Computed values

Rb2TlAuS2 (space group C2/c); PBEsol, from the elastic constants; longitudinal elastic wave velocity of the polycrystalline aggregate 1.98 km s⁻¹; transverse elastic wave velocity vt of the polycrystalline material 0.75 km s⁻¹; Debye characteristic temperature from elastic data 82 K
Cu2Cl3 (space group Imm2); r2SCAN, from the elastic constants; longitudinal elastic wave velocity of the polycrystalline aggregate 2.67 km s⁻¹; transverse elastic wave velocity vt of the polycrystalline material 1.43 km s⁻¹; Debye characteristic temperature from elastic data 163 K
cubic double perovskite strontium aluminum tantalate; r2SCAN, from the elastic constants; longitudinal elastic wave velocity of the polycrystalline aggregate 7.18 km s⁻¹; transverse elastic wave velocity vt of the polycrystalline material 4.21 km s⁻¹; Debye characteristic temperature from elastic data 609 K
FeAl2CrO6 (space group R3); r2SCAN+U, from the elastic constants; longitudinal elastic wave velocity of the polycrystalline aggregate 9.37 km s⁻¹; transverse elastic wave velocity vt of the polycrystalline material 5.27 km s⁻¹; Debye characteristic temperature from elastic data 832 K
Gd2ZnAl3 (space group P6_3/mmc); PBE, from the elastic constants; longitudinal elastic wave velocity of the polycrystalline aggregate 4.60 km s⁻¹; transverse elastic wave velocity vt of the polycrystalline material 2.73 km s⁻¹; Debye characteristic temperature from elastic data 329 K
RbZr2HTe2 (space group P4/mmm); r2SCAN, from the elastic constants; longitudinal elastic wave velocity of the polycrystalline aggregate 3.60 km s⁻¹; transverse elastic wave velocity vt of the polycrystalline material 2.11 km s⁻¹; Debye characteristic temperature from elastic data 227 K
Cu2ZnTiS4 (space group I-4); r2SCAN, from the elastic constants; longitudinal elastic wave velocity of the polycrystalline aggregate 5.36 km s⁻¹; transverse elastic wave velocity vt of the polycrystalline material 2.47 km s⁻¹; Debye characteristic temperature from elastic data 309 K
SrCaSn (space group Pnma); r2SCAN, from the elastic constants; longitudinal elastic wave velocity of the polycrystalline aggregate 3.96 km s⁻¹; transverse elastic wave velocity vt of the polycrystalline material 2.36 km s⁻¹; Debye characteristic temperature from elastic data 237 K